Computed values

DFT-r2SCAN predicts that YPt₂AlSi [P4/nmm, no. 129] has a bulk modulus K of 153 GPa.
r²SCAN+U+rVV10 shifted to the HSE06 gap gives MnPuCl₆ [C2/m, no. 12] a refractive index at 589 nm for light polarized along b of 1.92, a refractive index n at 54° from [100] (λ = 589 nm) of 2.06 and a refractive index (589 nm, 36° from c) of 2.74.